Ir(111) slab, initially bare, with N surface coverage of 1.3 atoms per square nanometre, reaction 1/2 N2(g) → N(surface), 0.76 nm² surface cell by r2SCAN+rVV10 (remark: this method missed its lab check) → mean reaction energy (from zero up to this coverage) -0.38 eV